hybrid DFT (HSE06) gives interstitial H near the interface of amorphous Y2O3 on amorphous SiO2 (5.6 Å into the amorphous Y2O3 from interface 2, bonded to 1 O + 1 Y at charge +1, bonded to 4 Y at charge -2) (remark: one site in one model; its depth differs with its charge; this method missed its lab check) an isotropic part of the 89Y hyperfine tensor at the atom with the largest spin, charge state -2 of -88.1 MHz.